First-principles data

Task: estimate the GGA-PBEsol result for Cs2Mg2BrCl2I3 [Pm].
Answer: V/N 35.2 A^3/atom